Computed values

According to HSE06, full-Heusler ZrRu2Sn has a lowest optical phonon at the zone centre (negative if imaginary) of 190.1 cm⁻¹.